First-principles data

Crystal; Space group; System; Theory; Remark; Result
SnSiGe2; P3m1; -; rSCAN; doubtful: the average over energy may be far from the value at the Fermi level itself, and can even change the other way; average DOS within approximately ±0.2 eV of the Fermi level 0.050 states/eV per atom
Li2Si; R-3m; -; WC; -; average DOS within approximately ±0.2 eV of the Fermi level 0.180 states/eV per atom
trigonal GeSi5C2; #156; -; DFT-LDA; -; average DOS within approximately ±0.2 eV of the Fermi level 0.228 states/eV per atom
orthorhombic Rh5Sn; #65; -; GGA-PBEsol; -; "average DOS within approximately ±0.2 eV of the Fermi level 1.221 states/eV per atom; arithmetic mean of the Voigt and Reuss shear moduli 108.0 GPa; E_VRH 283.1 GPa; Poisson's ratio (Voigt–Reuss–Hill average) 0.311; isotropic aggregate V_P 5.691 km/s; aggregate shear-wave velocity V_S 2.980 km/s"
cubic ZrIrCuIn; #216; -; rSCAN; -; "average DOS within approximately ±0.2 eV of the Fermi level 0.665 states/eV per atom; mean Fermi velocity ⟨v_F⟩ 3.950 10⁵ m/s"
trigonal BaSi2; P-3m1; +1.5% biaxial strain in the (10-10) plane, other dimensions held; SOGGA; -; "average DOS within approximately ±0.2 eV of the Fermi level 0.396 states/eV per atom; mean Fermi velocity ⟨v_F⟩ 5.885 10⁵ m/s; energy difference ΔE with respect to the unstrained lattice 4.709 meV per atom; avg. in-plane stress (+ = tension) 1.959 GPa"
Ni6BiSb; Cmmm; -; r²SCAN; -; average DOS within approximately ±0.2 eV of the Fermi level 0.779 states/eV per atom
tetragonal Zr2N; #141; under biaxial strain of +4.5% in the (001) plane, other dimensions fixed; r²SCAN; -; "average DOS within approximately ±0.2 eV of the Fermi level 0.492 states/eV per atom; energy difference ΔE with respect to the unstrained lattice 78.77 meV per atom; avg. in-plane stress (+ = tension) 15.10 GPa"
C15 HfNi2; Fd-3m; -; r2SCAN+rVV10; -; average DOS within approximately ±0.2 eV of the Fermi level 0.562 states/eV per atom
monoclinic TaNbSi3As; #8; in the unit cell of TaNbAsP3; r2SCAN+SOC; -; average DOS within approximately ±0.2 eV of the Fermi level 0.676 states/eV per atom
orthorhombic Ti3SeS; #63; -; GGA-PBEsol; doubtful; average DOS within approximately ±0.2 eV of the Fermi level 0.462 states/eV per atom
δ′-NbN; P63/mmc; +1.6% uniaxial strain along [0001]; r2SCAN+rVV10; -; "average DOS within approximately ±0.2 eV of the Fermi level 0.180 states/eV per atom; mean Fermi velocity ⟨v_F⟩ 4.191 10⁵ m/s; energy difference ΔE with respect to the unstrained lattice 4.687 meV per atom; σ_uniaxial (tensile > 0) 9.824 GPa"
orthorhombic CaCd2PdPt; #63; in the unit cell of CaMg2PdPt; r²SCAN; -; average DOS within approximately ±0.2 eV of the Fermi level 0.329 states/eV per atom
hexagonal Hf4AlSiC2; #187; -; r²SCAN; -; average DOS within approximately ±0.2 eV of the Fermi level 0.358 states/eV per atom
rhombohedral In4NP3; #160; biaxial ε_∥ = +3%, (0001) plane; GGA-PBEsol; doubtful: the average over energy may be far from the value at the Fermi level itself, and can even change the other way; average DOS within approximately ±0.2 eV of the Fermi level 0.057 states/eV per atom
Pb4SiGe3; P3m1; -; optB88-vdW; -; average DOS within approximately ±0.2 eV of the Fermi level 0.233 states/eV per atom
tetragonal WAl; #129; -; GW (G0W0 from PBEsol); -; "average DOS within approximately ±0.2 eV of the Fermi level 0.448 states/eV per atom; mean Fermi velocity ⟨v_F⟩ 4.765 10⁵ m/s"
rhombohedral Cd2SeTe; #166; -; GGA-PBEsol; -; average DOS within approximately ±0.2 eV of the Fermi level 0.341 states/eV per atom
orthorhombic Cu3Ge; -; under biaxial strain of +1.5% in the (001) plane, other dimensions fixed; PBEsol+D3(BJ); -; average DOS within approximately ±0.2 eV of the Fermi level 0.267 states/eV per atom
tetragonal TiPS; #129; in the unit cell of ZrPS; SG4; -; average DOS within approximately ±0.2 eV of the Fermi level 0.525 states/eV per atom
trigonal RbMoTeO6; #149; +0.5% uniaxial strain parallel to [0001]; DFT-LDA; -; average DOS within approximately ±0.2 eV of the Fermi level 0.215 states/eV per atom
cubic CaAu2In; #225; -; rSCAN; -; "average DOS within approximately ±0.2 eV of the Fermi level 0.364 states/eV per atom; mean Fermi velocity ⟨v_F⟩ 10.17 10⁵ m/s"
rhombohedral BaIrZnIn; #160; -; BLYP; -; "average DOS within approximately ±0.2 eV of the Fermi level 0.617 states/eV per atom; mean Fermi velocity ⟨v_F⟩ 3.439 10⁵ m/s"
orthorhombic Ag3Sn; -; -; WC; -; average DOS within approximately ±0.2 eV of the Fermi level 0.267 states/eV per atom